Experiment gives Bi2Te2S (R-3m) a = 4.238, c = 29.589 Å (tetradymite) and a density of 7.3 g/cm³ (tetradymite, natural mineral). Calculations on tetradymite (Bi2Te2S) in R-3m with r2SCAN+D3(BJ) yield a cell parameter a of 4.255 Å, a c-axis lattice parameter of 30.42 Å, a density of 7.366 g/cm³, a mean NN distance of 3.015 Å and an average spacing between neighboring layers of 10.14 Å.